Calculated properties

Calculations on Sn_B defect in a freestanding h-BN monolayer with rev-vdW-DF2 (remark: depends on the cell's size; a lower bound, as the guest's own compounds aren't counted; not checked against measurements) yield a formation energy when neutral (B-rich, with Sn from α-Sn) of 5.78 eV and a formation energy when neutral (N-rich, with Sn from α-Sn) of 3.23 eV.
With hybrid DFT (HSE06), we obtain for P at the Se site of monolayer GeSe in its puckered, phosphorene-type phase (free-standing) (remark: not checked against measurements) a formation energy when neutral (from black P and solid Se) of 1.59 eV.
Calculations on OH on Se's site in free-standing monolayer 1T-HfSe2 with rev-vdW-DF2 (remark: depends on the cell's size; not checked against measurements) yield a formation energy when neutral (from O2 gas, H2 gas and solid Se) of -2.10 eV.
Calculations on Ta on Mo's site in free-standing monolayer 2H-MoTe2 with r²SCAN+rVV10 (remark: not checked against measurements) yield a formation energy when neutral (from bcc Ta and bcc Mo) of -0.16 eV.